Simulation summary

compound; symmetry; observed; functional; result
TaNi5Te2; I4/mmm, No. 139; -; r2SCAN+D4; "density 9.21 g/cm³; energy above competing phases 11 meV/atom; states at Fermi level 0.52 per eV per atom"
AcAl4; I4/mmm, No. 139; -; r2SCAN; "density 4.96 g/cm³; energy above competing phases -22 meV/atom; cohesive energy 3.93 eV/atom; states at Fermi level 0.36 per eV per atom"
bismuth oxide; P-1, No. 2; "Bi2O3 (P21/c): cohesive energy = 1735.6 kJ/mol (298 K, enthalpy of atomisation at 298.15 K); Bi2O3 (α, P21/c): density = 9.2 g/cm³ (directly measured density)"; r2SCAN; "density 8.59 g/cm³; energy above competing phases 31 meV/atom; cohesive energy 3.87 eV/atom"
tin monosulfide; R3, No. 146; "SnS (Pnma): cohesive energy = 682 kJ/mol (heats of formation); SnS (orthorhombic, Pnma): density = 5.22 g/cm³ (298 K)"; r2SCAN+rVV10; "density 4.74 g/cm³; energy above competing phases 53 meV/atom; cohesive energy 3.74 eV/atom"